Calculated properties

compound, symmetry, system, theory, remark, isotropic ²⁹Si hyperfine parameter A_iso [MHz], ²⁹Si anisotropic hyperfine parameter b (with A∥ = a + 2b) [MHz]
4H-SiC, P63mc, "Ru on Si's site, 4H polytype, charge -1, spin 1/2, on the hexagonal site of Si, about Cs symmetry, nucleus: Si with 4 C at 1.85 to 1.90 Å, 3.09 Å from the atom with the most spin, mean of 2 alike", HSE06 hybrid DFT, the isotropic part lacks core polarization, -18.4, -1.37